First-principles data

Q: What does r2SCAN on r2SCAN+rVV10 geometries give for a surface Al atom (bonded to 3 O and H; 0.4 Å above the adsorbate-free surface's top heavy atom) beside intact adsorbed SiHCl3 on Al2O3(0001) (α phase, clean surface) (coverage 0.73 × 10¹⁴ cm⁻²) (remark: at best metastable, as a reacted form is lower; a bond of the surface opens)?
A: The ground-state QTAIM charge of Al is 2.45 e and the QTAIM charge of Al in the presence of the core hole, including the hole's charge is 2.83 e.